Calculated properties

We ran DFT (r2SCAN) on hexagonal intermetallic LuAgSn [P-62m] and found that its bulk resistivity at room temperature is 46.0 μΩ cm.

We ran DFT (r2SCAN) on BaRh(PO4)2 [C2/m] and found that its rms displacement of Ba along the a axis at 298 K is 0.111 Å, its root-mean-square displacement of barium atoms along b at 298 K is 0.115 Å, its r.m.s. amplitude of thermal vibration of Ba along the c-axis at T = 298 K is 0.083 Å, its rms displacement of Rh along the a axis at 298 K is 0.065 Å, its root-mean-square displacement of rhodium atoms along b at 298 K is 0.056 Å and its r.m.s. amplitude of thermal vibration of Rh along the c-axis at T = 298 K is 0.070 Å.

When orthorhombic barium gold tin selenide BaAu₂SnSe₄ [C222₁] is calculated with r2SCAN+rVV10 and r2SCAN, the maximum longitudinal piezoelectric stress coefficient is 0.02 C m⁻², the maximum longitudinal piezoelectric strain coefficient is 1.0 pC/N, the largest piezoelectric shear constant d is 5.9 pC/N, the hydrostatic charge coefficient dh (absolute value) is 0.0 pC/N, the maximum longitudinal piezoelectric voltage coefficient is 8.2 mV m/N and the largest squared thickness coupling factor is 0.0 %.

We ran DFT (r2SCAN) on β-GaN and found that its square root of the 1D mean-square displacement of N at 0 K is 4.8 pm, its square root of the 1D mean-square displacement of N at 300 K is 6.4 pm, its square root of the 1D mean-square displacement of Ga at 0 K is 3.5 pm and its square root of the 1D mean-square displacement of Ga at 300 K is 6.0 pm.

We ran r2SCAN with spin–orbit coupling on conduction electrons in monoclinic calcium indium vanadium oxide Ca₂InVO₆ [P2₁/c] and found that its Seebeck coefficient at 600 K and a carrier concentration of 1e+18 cm⁻³ is -812 uV/K, its Seebeck coefficient at 600 K and a carrier concentration of 1e+19 cm⁻³ is -614 uV/K, its Seebeck coefficient at 600 K and a carrier concentration of 1e+20 cm⁻³ is -417 uV/K and its Seebeck coefficient at 600 K and a carrier concentration of 1e+21 cm⁻³ is -231 uV/K.

When orthorhombic barium copper oxide BaCu₂O₃ [Cmmm] (for T = 600 K) is calculated with DFT (r2SCAN), the percentage ratio of third-order to harmonic forces under classical thermal sampling is 30, the 100 × τ_4ph⁻¹/τ_total⁻¹ for heat-carrying modes is 13 and the coherences' conductivity κC as a percentage of total lattice thermal conductivity is 10.

When α-Hf₂O₉P₂ (for T = 300 K) is calculated with DFT (r2SCAN), the κ_lat (a axis) is 4.8 W/m-K, the LTC along the b-axis is 9.0 W/m-K and the κL,c is 3.2 W/m-K.

We ran r2SCAN with spin–orbit coupling on hole-type charge carriers in hexagonal RbScSe₂O₆ [P6₃mc] and found that its Seebeck coefficient at 600 K and a carrier concentration of 1e+18 cm⁻³ is 748 uV/K, its Seebeck coefficient at 600 K and a carrier concentration of 1e+19 cm⁻³ is 550 uV/K, its Seebeck coefficient at 600 K and a carrier concentration of 1e+20 cm⁻³ is 352 uV/K and its Seebeck coefficient at 600 K and a carrier concentration of 1e+21 cm⁻³ is 157 uV/K.

We ran PBEsol+U on orthorhombic EuNaAsS₄ [Ama2] (remark: signs depend on the cell's orientation) and found that its piezoelectric modulus d15 is 28.9 pC/N, its piezoelectric modulus d24 is -10.6 pC/N, its piezoelectric modulus d31 is 15.7 pC/N, its piezoelectric modulus d32 is -3.8 pC/N and its piezoelectric modulus d33 is -11.1 pC/N.

When hole-type charge carriers in monoclinic potassium bismuth oxide KBiO₂ [C2/c] is calculated with HSE06 with spin–orbit coupling, the maximum power factor per unit relaxation time (PF/τ) at 300 K is 7.7 ×10¹⁰ W/(m K² s), the maximum power factor per unit relaxation time (PF/τ) at 600 K is 22 ×10¹⁰ W/(m K² s) and the maximum power factor per unit relaxation time (PF/τ) at 900 K is 34 ×10¹⁰ W/(m K² s).

We ran DFT (r2SCAN) on Mg2Al3CrS8 [R-3m] (at 600 K) and found that its median MFP of heat-carrying phonons is 37 nm, its median group speed of heat-conducting phonon modes is 3.9 km s⁻¹ and its median heat-carrier lifetime is 7.4 ps.

When tetragonal Mn₂BaAsP [I4mm] (for T = 600 K) is calculated with DFT (r2SCAN), the median MFP of heat-carrying phonons is 9.6 nm, the median group speed of heat-conducting phonon modes is 1.9 km s⁻¹ and the median heat-carrier lifetime is 5.0 ps.